Calculated properties

The reaction [C5H7O2]* + HfCl4 → Cl* + [C5H7O2]HfCl3* at a full inhibitor layer of acetylacetone (enol) (bound by Hacac → C5H7O2* + ½ H2; 2.7 per nm²) on pristine W(110) (in-plane cell area 1.48 nm², pressure of the gas 10 Pa) was studied in transition-state theory on r2SCAN+rVV10 (remark: not checked against measurements; a higher saddle may lie on the way; an unconfirmed saddle; the product can fall back, so it assumes a further step that takes 1 s; with estimated vibrations), where its log10 of the net rate per site in s⁻¹ at 150 °C, for this reaction in the absence of competing ones equals -14.1, its log10 of the net rate per site in s⁻¹ at 250 °C, for this reaction in the absence of competing ones equals -14.1 and its log10 of the net rate per site in s⁻¹ at 350 °C, for this reaction in the absence of competing ones equals -14.0.

Within transition-state theory on HSE06-D3(BJ)//r2SCAN+rVV10, the reaction OH* + imidazole → N2C3H3* + H2O on a-HfO2 slab with 6.7 surface OH per nm² (in-plane cell area 1.19 nm², pressure of the gas 10 Pa) (remark: r2SCAN+rVV10 missed its lab check on sticking probabilities; an upper limit; one patch of a glass that a learned potential made; other bonds change too; the product can fall back, so it assumes a further step that takes 1 s; with estimated vibrations) is found to have a log10 of the net rate per site in s⁻¹ at 150 °C, for this reaction in the absence of competing ones of -6.2, a log10 of the net rate per site in s⁻¹ at 250 °C, for this reaction in the absence of competing ones of -1.9, a log10 of the net rate per site in s⁻¹ at 350 °C, for this reaction in the absence of competing ones of -0.3 and a log10 of the net rate per site in s⁻¹ at 450 °C, for this reaction in the absence of competing ones of 0.3.

Within transition-state theory on optB88-vdW//r2SCAN+rVV10, the reaction N-H* + Ru(EtCp)2 → N-Ru(EtCp)* + EtCpH (Ru(EtCp)2 = bis(ethylcyclopentadienyl)ruthenium) at a full inhibitor layer of butyltrihydroxysilane (bound by Si(nBu)(OH)3 + NH2* → SiC4H11O3* + NH3; 3.4 per nm²) on amorphous Si3N4 with 4.3 NH2 and 4.3 NH per nm² (1.16 nm² cell, gas at 10 Pa) (remark: not checked against measurements; from a constrained structure, not a true saddle; its edge-sharing tetrahedra may be unusually reactive; one patch of a glass that a learned potential made; the final products' energy is unknown; the slab has a lower form; with estimated vibrations) is found to have a log10 of the net rate per site in s⁻¹ at 150 °C, for this reaction in the absence of competing ones of -64.0, a log10 of the net rate per site in s⁻¹ at 250 °C, for this reaction in the absence of competing ones of -52.0 and a log10 of the net rate per site in s⁻¹ at 350 °C, for this reaction in the absence of competing ones of -43.9.

Within transition-state theory on r2SCAN+rVV10, the reaction Ru(EtCp)2 → Ru(EtCp)* + EtCp* (Ru(EtCp)2 = bis(ethylcyclopentadienyl)ruthenium) on Ru(0001) with a (2×2) overlayer of 0.25 ML O in hcp hollow sites (in-plane cell area 1.01 nm², pressure of the gas 10 Pa) (remark: this method missed its lab check on sticking probabilities; a structure isn't fully relaxed; crowded by its periodic images; the product can fall back, so it assumes a further step that takes 1 s; the saddle may be that of another motion; with estimated vibrations) is found to have a log10 of the net rate per site in s⁻¹ at 150 °C, for this reaction in the absence of competing ones of -6.9, a log10 of the net rate per site in s⁻¹ at 250 °C, for this reaction in the absence of competing ones of -3.4, a log10 of the net rate per site in s⁻¹ at 350 °C, for this reaction in the absence of competing ones of -4.4 and a log10 of the net rate per site in s⁻¹ at 450 °C, for this reaction in the absence of competing ones of -5.7.

Within transition-state theory on HSE06-D3(BJ)//r2SCAN+rVV10, the reaction [C2H3O2]* + Mo(CO)6 → [C2H3O2]Mo(CO)5* + CO at a full inhibitor layer of acetic acid (bound by AcOH + OH* → C2H3O2* + H2O; 3.4 per nm²), less one molecule per cell, on a-SiO2 slab with 4.1 surface OH per nm² (in-plane cell area 1.45 nm², pressure of the gas 10 Pa) (remark: not checked against measurements; one patch of a glass that a learned potential made; the slab has a lower form; with estimated vibrations) is found to have a log10 of the net rate per site in s⁻¹ at 150 °C, for this reaction in the absence of competing ones of -9.9, a log10 of the net rate per site in s⁻¹ at 250 °C, for this reaction in the absence of competing ones of -7.8 and a log10 of the net rate per site in s⁻¹ at 350 °C, for this reaction in the absence of competing ones of -6.4.

The reaction [C6H13S]* + MoCl5 → Cl* + [C6H13S]MoCl4 at a full inhibitor layer of hexanethiol (bound by HexSH + OH* → C6H13S* + H2O; 4.5 per nm²), less one molecule per cell, on a-Al2O3 slab with 7.2 surface OH per nm² (in-plane cell area 1.11 nm², pressure of the gas 10 Pa) was studied in transition-state theory on optB88-vdW//r2SCAN+rVV10 (remark: not checked against measurements; a higher saddle may lie on the way; from a constrained structure, not a true saddle; in the adsorbed product the ligand only bridges to the surface; one patch of a glass that a learned potential made; the products lie above the transition state; the separated products may be too high; the slab has a lower form; the top may be a constrained point on the way into the layer; with estimated vibrations), where its log10 of the net rate per site in s⁻¹ at 250 °C, for this reaction in the absence of competing ones equals 3.8, its log10 of the net rate per site in s⁻¹ at 400 °C, for this reaction in the absence of competing ones equals 3.3 and its log10 of the net rate per site in s⁻¹ at 550 °C, for this reaction in the absence of competing ones equals 2.4.

Within transition-state theory on rev-vdW-DF2//r2SCAN+rVV10, the reaction MoOCl4 → MoOCl3* + Cl* on pristine Mo(110) (in-plane cell area 1.12 nm², pressure of the gas 10 Pa) (remark: this method missed its lab check on sticking probabilities; a lower, reacted state exists; an upper limit; no saddle was found) is found to have a log10 of the net rate per site in s⁻¹ at 150 °C, for this reaction in the absence of competing ones of 4.2, a log10 of the net rate per site in s⁻¹ at 250 °C, for this reaction in the absence of competing ones of 4.2, a log10 of the net rate per site in s⁻¹ at 350 °C, for this reaction in the absence of competing ones of 4.1 and a log10 of the net rate per site in s⁻¹ at 450 °C, for this reaction in the absence of competing ones of 4.1.

Within transition-state theory on HSE06-D3(BJ)//r2SCAN+rVV10, the reaction C4H12NSi* + H2O → C4H13NOSi + H* at a full inhibitor layer of bis(dimethylamino)dimethylsilane (bound by SiMe2(NMe2)2 + H* → SiC4H12N* + C2H7N; 3.1 per nm²) on a-Ta2O5 slab with 4.7 surface OH per nm² (in-plane cell area 1.27 nm², pressure of the gas 10 Pa) (remark: r2SCAN+rVV10 missed its lab check on layers' densities and losses; a higher saddle may lie on the way; one patch of a glass that a learned potential made; the loss may only thin the layer; the slab has a lower form; with estimated vibrations) is found to have a log10 of the net rate per site in s⁻¹ at 150 °C, for this reaction in the absence of competing ones of -13.2, a log10 of the net rate per site in s⁻¹ at 250 °C, for this reaction in the absence of competing ones of -10.7, a log10 of the net rate per site in s⁻¹ at 350 °C, for this reaction in the absence of competing ones of -8.9 and a log10 of the net rate per site in s⁻¹ at 450 °C, for this reaction in the absence of competing ones of -7.7.